Calculated properties

1. Zr2CN (Pmma): DFT (LDA) DOS near EF (about ±0.2 eV) 0.393 states/eV per atom
2. tetragonal LaYCu₂O₂Te₂ (P4mm, tetragonal): DFT-PBEsol calculated Eg (direct) 1.222 eV